Simulation summary

one Se atom on free-standing graphene with a four-atom hole (one C and its three neighbours) by r2SCAN+rVV10 (remark: bonds of the sheet break open; a lower site may be missing; only between two bound sites, not for getting free) => zero-point correction to the barrier to pass through the sheet from where it lands 0.00 eV
S-graphene system (single atom, defect-free sheet, no substrate) by r2SCAN+rVV10 (remark: bonds of the sheet break open; the atom probably desorbs more easily than it passes) => zero-point correction to the barrier to pass through the sheet from where it lands 0.03 eV